Simulation summary

When an O vacancy with 2 Al substituting for 2 neighboring Hf near the a-HfO₂/a-In₃GaZn₂O₈ interface (0.1 Å into the a-HfO₂ from interface 1) is calculated with HSE (remark: one site in one model; a lower structure may be missing; a nearby site is lower; a lower state of another sort isn't counted; includes a wider rearrangement of the stack; a hybrid's energy for a metal is a doubtful reference; not checked against measurements), the passivation reaction energy (negative if exothermic) exchanging atoms with fcc Al and hcp Hf (Fermi level at mid-gap of amorphous In3GaZn2O8) is 6.86 eV. We ran HSE on an O vacancy with 2 Al in place of 2 Hf beside it near the interface of amorphous HfO2 on amorphous InGaZn4O7 (0.2 Å into the amorphous HfO2 from interface 1) (remark: one site in one model; the defect moves or rebonds away from this site; a lower structure may be missing; includes a wider rearrangement of the stack; a hybrid's energy for a metal is a doubtful reference; not checked against measurements) and found that its passivation reaction energy (negative if exothermic) exchanging atoms with fcc Al and hcp Hf (Fermi level at mid-gap of amorphous InGaZn4O7) is 8.37 eV.